Calculated properties

- MnTlF4 (space group No. 15): r2SCAN+U vibrational free energy (50 K) 43 meV/atom, vibrational free energy (100 K) 38 meV/atom, vibrational free energy (200 K) 19 meV/atom, vibrational free energy (298 K) -9 meV/atom, vibrational free energy (600 K) -137 meV/atom, vibrational free energy (1000 K) -363 meV/atom